Calculations on Ag8Ir(BC4N4)7(CN)4 in P1 with r2SCAN yield a ρ_calc of 2.29 g/cm³, an E_compound − E_competing phases of 568 meV atom⁻¹ and a cohesive energy of the solid of 5.56 eV atom⁻¹.
With r2SCAN+rVV10, we obtain for YIn(BO3)2 in R-3 a ρ_calc of 4.81 g/cm³, an E_compound − E_competing phases of 16 meV atom⁻¹ and a cohesive energy of the solid of 6.50 eV atom⁻¹.
Calculations on Sr2SeS in R-3m with r2SCAN yield a ρ_calc of 4.07 g/cm³, an E_compound − E_competing phases of 6 meV atom⁻¹ and a cohesive energy of the solid of 4.68 eV atom⁻¹.
Calculations on the lanthanum gadolinium oxide La3GdO6 in Ia-3 with r2SCAN yield a ρ_calc of 6.27 g/cm³, an E_compound − E_competing phases of 15 meV atom⁻¹ and a cohesive energy of the solid of 6.96 eV atom⁻¹.
Calculations on the zirconium titanium arsenide ZrTiAs2 in P4/mmm with r2SCAN yield a ρ_calc of 6.24 g/cm³, an E_compound − E_competing phases of 106 meV atom⁻¹, a cohesive energy of the solid of 5.12 eV atom⁻¹ and an electronic DOS g(EF) of 0.54 per eV per atom.
Calculations on the Cu-Au-Sn compound CuAuSn in I4/mmm with r2SCAN yield a ρ_calc of 11.62 g/cm³, an E_compound − E_competing phases of 24 meV atom⁻¹, a cohesive energy of the solid of 3.59 eV atom⁻¹ and an electronic DOS g(EF) of 0.29 per eV per atom.
Calculations on the nickel zinc boride Ni2ZnB in C2/m with r2SCAN+rVV10 yield a ρ_calc of 8.23 g/cm³, an E_compound − E_competing phases of 2 meV atom⁻¹, a cohesive energy of the solid of 4.74 eV atom⁻¹ and an electronic DOS g(EF) of 0.34 per eV per atom.
With r2SCAN, we obtain for the silver magnesium cadmium oxide Ag16Mg7CdO32 in I-4 (spin-paired calculation) a ρ_calc of 6.47 g/cm³ and a cohesive energy of the solid of 3.47 eV atom⁻¹.
With r2SCAN, we obtain for Fe2VSe4 in C2/m a ρ_calc of 5.53 g/cm³, an E_compound − E_competing phases of 80 meV atom⁻¹, a cohesive energy of the solid of 4.00 eV atom⁻¹ and an electronic DOS g(EF) of 0.29 per eV per atom.
With r2SCAN, we obtain for the bismuth scandium oxide Bi3ScO6 in Ia-3 a ρ_calc of 8.09 g/cm³, an E_compound − E_competing phases of 123 meV atom⁻¹ and a cohesive energy of the solid of 4.60 eV atom⁻¹.
With r2SCAN, we obtain for the lutetium nickel phosphide LuNiP in P6_3/mmc a ρ_calc of 9.19 g/cm³, an E_compound − E_competing phases of -70 meV atom⁻¹, a cohesive energy of the solid of 5.40 eV atom⁻¹ and an electronic DOS g(EF) of 0.39 per eV per atom.
Experimentally, MgGeP2 (sphalerite, F-43m) has a density of 2.92 g/cm³ (298 K, X-ray). Calculations on magnesium germanium phosphide in P-4m2 (spin-paired calculation) with r2SCAN yield a ρ_calc of 3.01 g/cm³ and a cohesive energy of the solid of 3.43 eV atom⁻¹.